Calculated properties

| compound | symmetry | system | theory | remark | result |
|---|---|---|---|---|---|
| Al₂CuPS₂ | I-4m2, No. 119 | - | PBEsol | - | formation energy -0.73 eV per atom |
| CuInSn₆ | R-3, No. 148 | - | PET-MAD-S 1.6 (machine-learned potential) | doubtful: it relaxed to a cell whose proportions differ from the given one's by over 8% | atomic volume 26.0 Å³ per atom |
| Au₈Ni₃ | C2/m, No. 12 | - | SevenNet-0 (machine-learned potential) | - | GH 12.19 GPa; aggregate Young's modulus Y (VRH) 35.52 GPa; polycrystalline Poisson's ratio ν (Hill average) 0.457; speed of sound (longitudinal, polycrystalline) 3.094 km/s; transverse acoustic velocity vT in polycrystalline form 0.868 km/s; Debye temperature from elastic wave velocities 116.1 K |
| Li6TaBiO8 | Fmm2 | -3% uniaxial strain along [010], other dimensions held | r²SCAN+SOC | - | strain energy 5.213 meV/atom; axial stress under uniaxial loading (tensile positive) -5.930 GPa |